First-principles data

Y2Ni2AlGa3 (Cm); DFT (r2SCAN); formation energy per atom -0.70 eV atom⁻¹